compound; system; functional; remark; vacuum-to-vacuum electrostatic potential step (top minus bottom, s = 0.27 Å) [V]; vacuum-to-vacuum electrostatic potential step (top minus bottom, s = 0.56 Å) [V]; vacuum-to-vacuum electrostatic potential step (top minus bottom, s = 0.88 Å) [V]; vacuum-to-vacuum electrostatic potential step (top minus bottom, s = 1.14 Å) [V]; vacuum-to-vacuum electrostatic potential step (top minus bottom, s = 1.38 Å) [V]; vacuum-to-vacuum electrostatic potential step (top minus bottom, s = 1.79 Å) [V]
single-layer CuInP2S6 with the CuInP2S6 structure; uniform polarization reversal at fixed lattice, starting with the dipole pointing up, s is the path length over all atoms; r2SCAN+rVV10; not checked against measurements; 0.42; 0.34; 0.24; 0.15; 0.07; 0.00